Calculated properties

Compound & Symmetry & System & Method & Result \\
\hline
MnBiAsO$_{5}$ & P-1, triclinic & aluminum at the manganese position, 1 in 4 & PBEsol+DMFT & largest persistent d-electron local moment in the paramagnet 4.854 μ_B; largest instantaneous d-electron local moment 4.869 μ_B \\
W$_{2}$FeB$_{2}$ & P4/mbm, tetragonal & - & PBEsol+DMFT & largest persistent d-electron local moment in the paramagnet 1.382 μ_B; largest instantaneous d-electron local moment 2.070 μ_B \\
Cr$_{2}$AgSe$_{4}$ & I4$_{1}$/amd, tetragonal & cadmium at the silver position, 1 in 4 & PBEsol+DMFT & largest persistent d-electron local moment in the paramagnet 3.159 μ_B; largest instantaneous d-electron local moment 3.390 μ_B \\
LaRhBN & P4/nmm & (001) surface, 7.5 Å film & PBEsol+DMFT & largest persistent d-electron local moment in the paramagnet 0.000 μ_B; largest instantaneous d-electron local moment 1.222 μ_B; quasi-particle mass in units of the bare band mass 1.016 \\
V$_{5}$S$_{8}$ & C2/m, monoclinic & cadmium at the vanadium position (site 1 of 3), 1 in 10 & PBEsol+DMFT & largest persistent d-electron local moment in the paramagnet 1.979 μ_B; largest instantaneous d-electron local moment 2.414 μ_B \\
Fe$_{2}$P$_{2}$O$_{7}$ & - & film, in (010) orientation,, about 12 Å thick & PBEsol+DMFT & largest persistent d-electron local moment in the paramagnet 3.869 μ_B; largest instantaneous d-electron local moment 3.886 μ_B \\
VCoPt$_{2}$ & P4/mmm, tetragonal & - & PBEsol+DMFT & largest persistent d-electron local moment in the paramagnet 0.614 μ_B; largest instantaneous d-electron local moment 1.963 μ_B \\
Ti$_{8}$Si$_{2}$C$_{3}$N & Cm, monoclinic & - & PBEsol+DMFT & largest persistent d-electron local moment in the paramagnet 0.123 μ_B; largest instantaneous d-electron local moment 1.579 μ_B; quasi-particle mass in units of the bare band mass 1.161 \\